{"formula": "monoclinic CsBiO2", "sg": "C2/c", "xc": "r2SCAN+rVV10", "net spin moment [μB per atom]": 0.0}